Simulation summary

Formula & Space group & Case & Method & Remark & Result \\
\hline
non-crystalline Ga-Zn oxide of metal composition Ga:Zn = 1:2 & - & Zn atom (neighbours O at 1.88 and 1.93 Å; H at 1.74 Å; nearest metal Ga at 2.55 Å; 1.55 Å from the defect) at an O vacancy holding one H (charge 0; as H on metal; the missing O was bonded to 2 Ga and 1 Zn; nearest metals Zn at 1.6 Å, Ga at 1.9 Å, Ga at 2.1 Å, Zn at 3.1 Å and Zn at 3.5 Å) & HSE06 on r2SCAN geometries & a learned potential made the glass; this form is never the stable one in HSE06 & s contribution to the local spin moment in the PAW sphere 0.015 electrons; p-orbital spin population in the atom's PAW sphere 0.053 electrons; spin-up minus spin-down d occupation in the atom's PAW sphere 0.025 electrons \\
monoclinic HfO$_2$ & - & defect pair of Sn on the Hf site and a N interstitial, charge 0, spin 1/2, about C1 symmetry, nucleus: Hf with 6 O at 2.03 to 2.23 Å and 1 N at 2.41 Å, 2.41 Å from the atom with the most spin & PBEsol on HSE06 geometries & the isotropic part lacks core polarization & ¹⁷⁷Hf Fermi contact hyperfine interaction 41.7 MHz; dipolar ¹⁷⁷Hf hyperfine coupling constant T (A∥ = a$_{iso}$ + 2T) 5.60 MHz \\
cubic diamond (C) & - & substitutional Ge dopant, neutral & HSE06 (partly with r2SCAN force constants) + T-matrix & not checked against measurements & frequency of the lowest phonon-scattering resonance, sharp or broad, determined from scattering phase shifts 8.9 THz \\
non-crystalline In-Ga oxide of metal composition In:Ga = 2:1 & - & H atom (neighbours Ga at 1.75 Å (which has 4 O), Ga at 1.77 Å (4 O); nearest O at 2.56 and 2.69 Å) at an O vacancy holding two H (charge +2; as one H on metal and a hydroxyl; the missing O was bonded to 1 In and 2 Ga; nearest metals Ga at 1.8 Å, Ga at 2.0 Å, In at 2.6 Å, In at 3.3 Å and In at 3.3 Å) & LAK on r2SCAN geometries & such values missed their lab check, which had only other elements; a learned potential made the glass; includes a lasting rearrangement of the glass & electric quadrupole coupling constant C_Q of the ²H nucleus 0.075 MHz; quadrupolar asymmetry 0.08 \\
amorphous 1:2:1 indium-gallium-zinc oxide & - & nearest metal to an H on metal at an O vacancy holding one H (charge -1; with two electrons trapped on metals) & r2SCAN & such values missed their lab check; a learned potential made the glass; some sites may ionize in a larger cell; some sites include a lasting rearrangement of the glass; most sites are probably less stable than at charge +1 & average magnitude of C_Q(⁶⁷Zn) over 9 such Zn sites 17.9 MHz; min abs(C_Q) of ⁶⁷Zn over 9 sites where the atom is Zn 8.0 MHz; largest absolute ⁶⁷Zn quadrupole coupling constant C_Q among 9 sites occupied by Zn 27.3 MHz; variability (1 SD) in the magnitude of the ⁶⁷Zn QCC (C_Q) across 9 Zn-occupied sites 6.3 MHz; mean magnitude of the nuclear quadrupole coupling constant C_Q of ⁶⁷Zn over the 5 sites bonded to 3 O and 1 H 18.6 MHz; mean magnitude of the nuclear quadrupole coupling constant C_Q of ⁶⁷Zn over the 4 sites bonded to 4 O and 1 H 17.1 MHz \\
atomic H adsorbed on Al-terminated RuAl(100) precovered with 3.1 (Cp) per nm² & - & 1.61 nm² cell & optB88-vdW//rev-vdW-DF2 & the same calculation in rev-vdW-DF2 missed its lab check on clean surfaces; the clean surface's cell may differ in width & change in adsorption energy relative to the clean surface (positive = weaker binding) -0.08 eV \\
polar orthorhombic Hf$_{0.5}$Zr$_{0.5}$O$_2$ (space group Pca2_1) with 3.12% of the cations replaced by La and 3.12% by P & - & stress-free, one quasi-random Hf15Zr15LaPO64 cell, uniform polarization reversal through the tetragonal structure & r2SCAN+rVV10 & - & volume per cation site at the transition state 34.13 Å3; theoretical bandgap energy (at the transition state) 4.50 eV \\
amorphous SiO_x (x = 1.75) in a supercell of composition Si$_{40}$O$_{70}$ & - & one triplet O2 molecule, at one cell's bottleneck, in a ring of 7 Si and 7 O atoms, centred 1.9 Å from the nearest atom of the undisturbed glass, closest contact O to O 2.48 Å & r2SCAN on r2SCAN+rVV10 geometries & not checked against measurements; the glass is a bond-switching model; the search can miss sites where the gas takes an electron or reacts & permeation barrier (highest point on the lowest-barrier path through the glass, relative to the free gas) 1.09 eV; overall diffusion barrier along the optimal minimum-energy path (MEP) through the glass, referenced to the lowest-energy site 1.19 eV \\
bare Nb(110) substrate & - & ordered monolayer of the phosphonic acid C12H27O3P (R-PO(OH)2 → RPO3H* + ½ H2, R = dodecyl), 3.72 molecules per nm², 2 per cell & optB88-vdW on rev-vdW-DF2 geometries & this kind of calculation missed its lab check; such changes were mostly too negative; noisy by about 0.05 eV & work function difference (coated minus uncoated) -1.98 eV \\
bare tetragonal SrTiO3(001), SrO-ended & - & ordered monolayer of C6H6O (R-OH → RO* + H*, R = phenyl, H* on a surface anion) & optB88-vdW on rev-vdW-DF2 geometries & this kind of calculation missed its lab check & grafting density σ with minimum energy per molecule (σ = 2.2, 3.3 or 4.95) 2.20 molecules/nm² \\
GaN & - & defect pair of a vacant Ga site and a F interstitial, net spin 1 μB at charge -1 and 0 μB at charge -2 & DD-r2SCAN + one-dimensional multiphonon theory with HSE06 coupling & from an extrapolated curve; other routes probably dominate; such values missed their lab check badly, and real capture can be far faster & hole-capture cross section of the -2 charge state at 300 K, direct multiphonon process 3.5e-23 cm² \\
interstitial H near the interface of SiO2 on Si(110) & - & 1.3 Å into the amorphous SiO2 from interface 1, bonded to 2 Si at charge +1, bonded to 1 Si at charge -1 & HSE06 & one site in one model; its rebonding leaves an atom further out short of a bond & net magnetic moment (spin only) in charge state -1 0.00 μ_B; shortest bond length of the H atom, to Si, charge state -1 1.515 Å; IAO partial charge on H (charge state -1) -0.16 e \\
bare Ru(0001) & - & C atom (bonded to H and 2 C, and to Ru of the surface) of intact adsorbed 2,2,6,6-tetramethyl-3,5-heptanedione (enol), coverage 0.63 per nm² & r2SCAN+rVV10 & - & C–H bond length 1.09 Å; lower end of the C–C bond-length range 1.45 Å; maximum C–C bond length 1.47 Å; C–Ru bond length to the surface 2.28 Å; vertical distance above the highest heavy atom of the adsorbate-free surface 2.1 Å \\
non-crystalline In-Zn oxide of metal composition In:Zn = 1:3 & - & O atom (bonded to 4 Zn at 1.94 to 2.05 Å), defect-free, quenched sample 7 & r2SCAN with semicore states & such values missed their lab check; a learned potential made the glass & oxygen-17 quadrupolar coupling C_Q 2.15 MHz \\
rutile TiO$_2$ & P4$_2$/mnm & Co on the Ti site & DD-RSH-CAM & - & shortest Co–O separation, defect charge -3 2.08 Å; off-centre displacement of the Co atom at charge -3 0.00 Å \\
reaction IrCp(CO)2* → Ir(CO)2* + (Cp)* on Ir(111) & - & - & harmonic transition-state theory on RPBE//rev-vdW-DF2 & an adsorbate's ring lies on the surface, and has nearly left its metal & 200 °C forward rate constant, log10(k/s⁻¹) 8.7; 300 °C forward rate constant, log10(k/s⁻¹) 9.5; 400 °C forward rate constant, log10(k/s⁻¹) 10.0 \\
rupture of the Si–O linkage of Si(C$_2$H$_5$)(CH$_3$)$_2$–OSiH$_3$ by aqueous F⁻, as a cluster model of a silylated oxide or low-k film & - & 3 further explicit waters, etchant at 1 mol/L, associative path & ωB97M-V/SMD//B3LYP-D4 & this method missed its lab check & largest free energy barrier at 25 °C measured from the reactants or any preceding minimum 88.9 kJ/mol; per-bond log10 TST rate (rate in s⁻¹) for 1 M etchant at T = 25 °C -2.8; per-bond log_10(k$_{TST}$/L mol⁻¹ s⁻¹) at 25 °C in the dilute limit -2.8 \\
cubic Y$_2$O$_3$ & Ia-3 & defect pair of Hf on the Y site and a vacant O site, charge +1, on the Y site with 6 O at 2.25 to 2.33 Å & r2SCAN & the vacancy's electrons may be shared out unevenly & avg. Bader charge (2 O sites, 2.2 Å from defect center) -1.46 e; Bader effective charge of an individual O atom at a distance of 2.5 Å from the defect center -1.44 e; Bader effective charge of an individual O atom at a distance of 2.7 Å from the defect center -1.44 e; avg. Bader charge (2 Y sites, 2.8 Å from defect center) 2.09 e; Bader effective charge of an individual O atom at a distance of 3.1 Å from the defect center -1.43 e; Bader effective charge of an individual Y atom at a distance of 3.1 Å from the defect center 2.04 e \\
aqueous [TeO2(HO2)2(OH)2]²⁻ & - & octahedral, singlet, ligand bound by 2 O, protonated at O ×2; ligand, in any protonation state: peroxide & B3LYP-D4/C-PCM with 12 explicit outer waters & - & mean Te–O_ligand bond distance 2.115 Å; average Te–O(oxo) bond length 1.891 Å; average tellurium–hydroxide bond distance 1.980 Å; total number of HBs donated to the outer solvating waters 2; no. of H-bonds accepted from outer H₂O 10 \\
amorphous In-Ga-Zn oxide (In:Ga:Zn = 1:1:2) & - & Ga atom (bonded to 4 O; 3.99 Å from the defect) at an O vacancy holding one H (charge +1; as H on metal; the missing O was bonded to 2 Ga and 1 Zn; nearest metals Ga at 1.7 Å, Zn at 2.1 Å, Ga at 2.4 Å, Zn at 3.5 Å and Zn at 3.6 Å) & r2SCAN & such values missed their lab check; a learned potential made the glass; the sign means little, as η is near 1 & C_Q(⁷¹Ga) 8.1 MHz; quadrupolar asymmetry 0.96 \\
Ni$_2$Al$_3$ & P-3m1 & vacancy-mediated migration of Cd, starting from Cd on Ni's site and a vacancy of Ni, whose lowest pair has Cd moved to Al's site & r2SCAN & - & magnetic moment of Cd in the lowest-energy state 0 μ_B; relaxation volume in the lowest-energy state 9.5 Å3; shortest Cd-Al distance in the lowest-energy state 2.68 Å; shortest Cd-Ni distance in the lowest-energy state 2.72 Å \\
theta-Al$_2$O$_3$ & - & defect pair of Si on the Al site and Si on the Al site, charge +1, spin 1/2, on the Al site with 4 O at a mean 1.77 Å and the Al site with 4 O at a mean 1.77 Å, about Cs symmetry, nucleus: O with 1 Si at 1.67 Å and 2 Al at 1.92 Å, 1.67 Å from the atom with the most spin, mean of 2 alike & PBEsol on HSE06 geometries & this charge is never the stable one & isotropic hyperfine parameter a for ¹⁷O -73.5 MHz; anisotropic part b of the ¹⁷O hyperfine interaction (A∥ = a$_{iso}$ + 2b) -6.91 MHz; Voronoi spin population of the atom 0.057 electrons \\
amorphous SiO2 with 4.1 OH per nm² & - & band of the O-H stretch of hydrogen-bonded OH bonded to Si (one mode per cell) at the reacting site after the step O-H* + (O)2Hf(NEtMe)2* → (O)3Hf(NEtMe)* + HNEtMe (earlier: Hf(NEtMe)4 binds at O-H and loses NEtMe as HNEtMe, then the grafted group loses NEtMe as HNEtMe to another O-H), 1.5 nm² cell & PBEsol & such values missed their lab check in r2SCAN+rVV10; one small patch, and a learned potential made the glass; the product may have lower forms & wave number (harmonic) 3378 1/cm \\
non-crystalline In-Zn oxide of metal composition In:Zn = 5:1 & - & O atom (bonded to 3 In and 1 Zn at 2.00 to 2.43 Å), defect-free, quenched sample 4 & LAK on r2SCAN geometries & such values missed their lab check; a learned potential made the glass & oxygen-17 quadrupolar coupling C_Q 5.16 MHz \\
orthorhombic Sb$_2$Se$_3$ & Pnma & Zr on the Sb site, on the 4c site with 5 Se neighbours at a mean 2.84 Å & HSE06 & this method missed its lab check & highest stable defect charge state 1 e; lowest stable net charge -1 e \\
dissociation step *SiH$_3$SiH$_2$SiH$_2$ → *SiH$_2$SiH$_2$ + *SiH$_3$ on the (110) facet of CoSi$_2$ terminated by both Co and Si & - & - & harmonic transition-state theory on RPBE//rev-vdW-DF2 & the barrier may be far too high, as the path may not begin at the reactant's lowest pose; no saddle, as the path falls straight to the products & log10 of the reverse rate constant in s⁻¹ at 300 °C, per site at unit coverages 0.6 \\
MoN & Pnma & Ca on the Mo site & RPBE on r2SCAN geometries & not checked against measurements; the perfect host can distort, which makes this less sure & solution energy of Ca relative to bulk Ca and bulk Mo 0.01 eV \\
nitrided GeO2 on Ge(001) & - & O atom (bonded to 1 P at 1.60 Å and 1 Ge at 1.75 Å with an angle of 141°; bonded to the added P; 3.5 Å into the amorphous GeO2 from the interface) at a Ge dangling bond (backed by three O) with P in place of the Ge (charge 0; 5.1 Å into the amorphous GeO2 from the interface) in a stack & HSE06 ΔSCF & atoms' shifts narrowly missed their lab check; one small model of the interface & O 1s binding energy shift with respect to the same atom without the defect 0.40 eV \\
zircon (ZrSiO$_4$) & - & Cr on the Zr site & DD-RSH-CAM & less sure for a partly filled d or f shell; this method missed its lab check & transition level (+/−) above E$_v$ 1.60 eV; transition level (+/−) below E$_c$ 6.40 eV \\
pristine m-ZrO$_2$(-111) & - & ordered monolayer of the thiol C12H23F3S (R-SH → RS* + H*, R = 12,12,12-trifluorododecyl, H* on a surface anion), 2.25 molecules per nm², 1 per cell & rev-vdW-DF2 & this kind of calculation missed its lab check; such tilts were far too large & angle between the chain axis and the surface normal 66 deg \\
clean Si(001)-2×1 & - & gain peak (mostly the Ge-H stretch of GeH bonded to Ge and two Si) in the infrared difference spectrum (after less before, reacting groups only, field normal to the surface, 20 cm-1 line width) of the step Ge2H6(g) → Ge2H5* + H* (at the two atoms of one dimer (bare Ge and bare Ge)), 2.4 nm² cell & r2SCAN+rVV10 & the product may have lower forms & wave number (harmonic) 2064 1/cm \\
gaseous GeCl2(py) & - & name: dichloro(pyridine)germanium & binary-encounter-Bethe (BEB) theory on Hartree-Fock orbitals with an ωB97M-V threshold & this method missed its lab check & total electron ionization (EI) cross-section maximum 21.3 Å² \\